First-principles data

Crystal	Case	Functional	Remark	ω_max(Γ) [cm⁻¹]
L12 AuCu3	+1% uniaxial deformation along [001]	DFT (PBEsol)	without LO-TO splitting	225